Simulation summary

When non-crystalline In–As–Se (5 at.% In, 32 at.% As and 63 at.% Se) is calculated with r²SCAN+rVV10 (remark: a learned potential made the glass), the mean Z*_As is 1.85 e, the mean Z*_In is 2.83 e and the mean Z*_Se is -1.19 e.

When amorphous In41Sn32Zn27 oxide is calculated with r²SCAN+rVV10 (remark: a learned potential made the glass), the mean Z*_In is 3.28 e, the mean Z*_O is -2.11 e, the mean Z*_Sn is 4.02 e and the mean Z*_Zn is 2.16 e.

When amorphous Si49C40H11 at 2.428 g/cm³ is calculated with r²SCAN+rVV10 (remark: a learned potential made the glass), the mean Z*_C is -2.67 e, the mean Z*_H is -0.59 e and the mean Z*_Si is 2.32 e.

We ran r²SCAN+rVV10 on non-crystalline Zr-Hf-Si-O-N (cation ratio Zr:Hf:Si = 53:32:15, N/(N+O) = 0.38) (remark: a learned potential made the glass) and found that its mean Z*_Hf is 4.85 e, its mean Z*_N is -3.18 e, its mean Z*_O is -2.62 e, its mean Z*_Si is 3.46 e and its mean Z*_Zr is 5.04 e.